MoO(C2H5)Cl2(ads) → MoOCl2(ads) + C2H5(ads) on Mo(110); rev-vdW-DF2 (remark: this method missed its lab check; the saddle is mainly another motion than the bond's breaking; further bonds break past the saddle); activation barrier from the adsorbed reactant: 0.31 eV
the reaction TiCpCl3* → Ti(cyclo[CCHCHCHCH])Cl3* + H* on Si-terminated C54-TiSi2(111); rev-vdW-DF2 (remark: this method missed its lab check); activation barrier from the adsorbed reactant: 0.96 eV; energy of the transition state relative to the gas-phase reactant: 0.36 eV
dissociation of adsorbed CH2NH2 into adsorbed CH2NH and H on Mo/Si-terminated tetragonal MoSi2(110); RPBE//rev-vdW-DF2; activation barrier from the adsorbed reactant: 1.35 eV
elementary step CH3CHCHC* + * → CH2CHCHC* + H* on Ru(10-11); rev-vdW-DF2 (remark: this method missed its lab check); activation barrier from the adsorbed reactant: 0.29 eV